Computed values

compound	system	functional	remark	mean energy of the majority-spin Ta d level in the conduction band (above the valence band edge) [eV]	bottom of the majority-spin Ta d level in the conduction band (above the valence band edge) [eV]	top of the majority-spin Ta d level in the conduction band (above the valence band edge) [eV]	filling of the majority-spin Ta d level in the conduction band [%]	share on Ta of the majority-spin Ta d level in the conduction band [%]
rutile GeO₂ (P42/mnm) with Ta at 4.17% of the Ge positions and a dopant density of 1.5 × 10²¹ /cm³	neutral dopants arranged periodically, fixed undoped r2SCAN cell, without spin-orbit interaction	TASK on r2SCAN geometries	not checked against measurements	5.41	5.05	5.61	0.0	68